Within PBEsol ΔSCF on r²SCAN+rVV10 geometries, a surface Ir atom (bonded to 9 Ir, and to Sn of the adsorbate; 0.1 Å above the adsorbate-free surface's top heavy atom) beside reacted SnCl4 (split into Cl3Sn (on Ir) and Cl (on Ir)) on pristine Ir(111) (surface concentration Γ = 0.98 nm⁻²) (remark: its lab check passed, but had no case like this; other products may be lower) is found to have a core-level Ir 4f7/2 binding energy (from the Fermi level, calibrated to one measured line) of 60.31 eV and a core-level Ir 4f7/2 binding-energy shift (relative to the substrate's own line) of -0.49 eV.